optPBE-vdW run on monoclinic FeLa₂NiRu₂ (space group No. 12) finished: mean atomic volume = 18.3 Å³/atom